DFT results

zinc-blende GaP [F-43m], N on P's site next to a vacancy of P, charge 0, spin 1/2, about C1 symmetry, nucleus: P with 4 Ga at 2.34 to 2.44 Å, 2.44 Å from the atom with the most spin | HSE06 (remark: this charge is never the stable one; the isotropic part lacks core polarization) | smallest-magnitude principal value of the ³¹P hyperfine tensor: 140 MHz | intermediate-magnitude principal value of the ³¹P hyperfine tensor: 143 MHz | ³¹P principal hyperfine coupling constant (largest in magnitude): 201 MHz
product complex of the gas-phase protolysis Hf(N(CH3)2)3Cp + HCl → Hf(N(CH3)2)2CpCl + HN(CH3)2, spin multiplicity 1 | ωB97X-D3(BJ) | Hf–N distance (bond broken in the reaction): 2.50 angstrom | MBO of the Hf–N bond that breaks in the reaction: 0.31 | H–Cl distance (bond broken in the reaction): 2.58 angstrom | MBO of the H–Cl bond that breaks in the reaction: 0.02 | Hf-Cl bond distance (bond that forms during the reaction): 2.50 angstrom | MBO(Hf–Cl) for the bond formed during the reaction: 0.84
wurtzite gallium(III) nitride [No. 186], complex formed by a Fe atom occupying a Ga lattice site and Li at an interstitial site, charge +1, spin 5/2, about Cs symmetry, nucleus: Fe with 4 N at 1.96 to 1.99 Å, part of the defect and with the most spin | DD-PBE0 on HSE06 geometries (remark: transition-metal guests' couplings missed their lab check; the orbital term is left out, and may be large) | A_iso(⁵⁷Fe): -14.8 MHz | ⁵⁷Fe dipolar hyperfine parameter A_dip (A∥ = A_iso + 2A_dip): 0.05 MHz
β-trisilicon tetranitride, complex formed by a Hf atom occupying a Si lattice site and antisite Si on the N sublattice, charge 0, spin 1/2, on the N site with 3 Si at a mean 1.74 Å, about C1 symmetry, nucleus: Si with 3 N at 1.71 to 1.88 Å and 1 Si at 2.34 Å, 2.34 Å from the atom with the most spin | HSE06 | Voronoi spin population of the atom: 0.086 electrons | local p-channel spin population (PAW-sphere projection): 0.011 electrons | d-projected spin magnetization within the atom's PAW sphere: 0.015 electrons
cubic Ga3AlP4 [No. 215], Hf atom occupying an Al lattice site, ordered compound, μ_i set to the pure elements | rev-vdW-DF2 with HSE06 band edges (remark: not checked against measurements) | formation energy for E_F in the middle of the band gap: 1.29 eV | lowest-formation-energy charge state at midgap: 1 e
As dangling bond (backed by two Ga and one In) with added OH near the interface of Al2O3 on In0.5Ga0.5As(110), 1.0 Å inside In0.5Ga0.5As from its lower (110) interface with Al2O3 (interface 2) | HSE06 (remark: one site in one model; shallow levels aren't counted; a lower structure may be missing; the passivant also bonds to other atoms) | stable charge state across the In0.5Ga0.5As band gap: 0.00 e
product complex in the Hf(SiHCl2)I3 + HI silylation channel of the gas-phase HfI4 + SiH2Cl2 reaction, spin multiplicity 1 | ωB97M-V//ωB97X-D3(BJ) (remark: not checked against measurements) | H(298 K) − ΣH(free reactants, 298 K): 146.7 kJ mol⁻¹
beta-gallia [No. 12], complex formed by a Li atom occupying a Ga lattice site and Li at an interstitial site, charge 0, spin 1/2, on the Ga site with 4 O at a mean 1.84 Å, about C1 symmetry, nucleus: Ga with 4 O at 1.82 to 1.87 Å, 3.26 Å from the atom with the most spin | r²SCAN on HSE06 geometries (remark: a lower, rearranged state exists) | Voronoi spin population of the atom: -0.002 electrons
amorphous In-Ga-Zn oxide (In:Ga:Zn = 2:1:3), O atom (bonded to 3 In and 1 Zn; 2.65 Å from the defect) at an O vacancy (charge 0; the missing O was bonded to 2 In and 2 Zn; nearest metals Zn at 1.4 Å, In at 1.8 Å, Zn at 1.9 Å, In at 2.5 Å and In at 3.5 Å) | r2SCAN (remark: not checked against measurements; a learned potential made the glass; with the core hole its sign may differ) | O 1s binding energy shift without final-state effects, relative to the O average in the defect-free film: 0.20 eV | initial-state chemical shift of the O 1s XPS binding energy from the same atom's defect-free value: -0.03 eV
protonolysis reaction RuF5 + (CH3)3CNH2 → Ru((CH3)3CNH)F4 + HF in the gas phase | PBE0-D3(BJ)//ωB97X-D3(BJ) (remark: the same calculation in ωB97M-V missed its lab check on transition metals' reaction enthalpies) | reaction enthalpy ΔH_r (298 K): -132.9 kJ mol⁻¹
amorphous indium gallium oxide with an atomic In:Ga ratio of 1:2, Ga atom (bonded to 4 O at 1.84 to 1.89 Å) (the higher in coupling of 2 such), undefected host, quenched structure no. 4 | r2SCAN (remark: such values missed their lab check; a learned potential made the glass) | ⁷¹Ga quadrupolar coupling constant C_Q: 22.8 MHz | EFG asymmetry parameter η: 0.73
lutetium-doped tetragonal HfO2 (space group P42/nmc) with Lu on 6.25% of its cation sites and compensating vacancies on 1.56% of its O sites, coherent with the (111) plane of the polar phase at +2% biaxial strain, in its own most stable orientation, one SQS supercell (Hf30Lu2O63) | PBEsol (remark: not checked against measurements; the tetragonal cell is distorted, and is tetragonal only on average) | orientationally averaged ε_∞: 5.04
transition state in the aqueous cleavage of the Sn-O bond of Sn(OH)3-OSn(OH)3 (a cluster model of SnO2) by water (helped by NH3), 3 further explicit waters, etchant at 1 mol/L, hydrolysis; at this point: Sn-O breaks | B3LYP-D4/C-PCM | imaginary frequency (absolute value): 86 cm⁻¹
tetragonal NbAs (niobium monoarsenide) [No. 109], (001) slab, NbAs-type structure, 17.6 Å slab, relaxed in the 1×1 cell, cut between atomic planes 1.97 Å apart, with Nb outermost on one side and As on the other, on the side cut with Nb outermost, for the outermost As atom | r2SCAN (remark: r2SCAN probably overstates the clean faces' magnetism; the clean faces are a reconstruction, which may need heat to form) | outward displacement from the ideal bulk position: 0.79 angstrom | displacement parallel to the surface from the ideal bulk site: 1.73 angstrom | Bader charge: -0.98 e | minimum As-Nb distance: 2.642 angstrom
an O vacancy with added NH near the interface of amorphous HfO2 on amorphous SiO2, 1.2 Å into the amorphous HfO2 from interface 1 | TASK (remark: one site in one model; the passivant doesn't stay bonded at the defect; includes a wider rearrangement of the stack; an unsure charge correction; its depth differs with its charge; the same calculation in HSE06 missed its lab check) | Fermi level above the amorphous HfO2 VBM at which charge states +6 and +5 have equal formation energy: 0.75 eV | Fermi level above the amorphous HfO2 VBM at which charge states +5 and 0 have equal formation energy: 1.27 eV
GaF3(01-12) with one added GaF3 unit, reaction Ga(C2H5)2* + F* + Zn(C2H5)2(g) → Ga(C2H5)3* + ZnF(C2H5)(g) at the added Ga atom (originally bonded to 6 F), 2.01 nm² cell | rev-vdW-DF2//r²SCAN+rVV10 (remark: not checked against measurements; a state may be metastable) | ΔE of ligand uptake: 0.39 eV